Calculated properties

formula; space group; case; theory; distance between the Ga-As neighbours that the load stretches most (at 12.5% tensile strain) [Å]; distance between the Ga-As neighbours that the load stretches most (at 15% tensile strain) [Å]; distance between the Ga-As neighbours that the load stretches most (at 16.4% tensile strain) [Å]; distance between the Ga-As neighbours that the load stretches most (at 17.5% tensile strain) [Å]; distance between the Ga-As neighbours that the load stretches most (at 18.1% tensile strain) [Å]; distance between the Ga-As neighbours that the load stretches most (at 18.8% tensile strain) [Å]
GaAs; F4̄3m; ordered alloy formed by replacing 1 out of every 8 Ga atoms with Sn, charge-neutral Ga₇SnAs₈ cell with F4̄3m symmetry, under [111] uniaxial tensile stress, remaining stresses zero; DFT-r2SCAN; 2.769; 2.870; 2.949; 2.995; 3.039; 3.103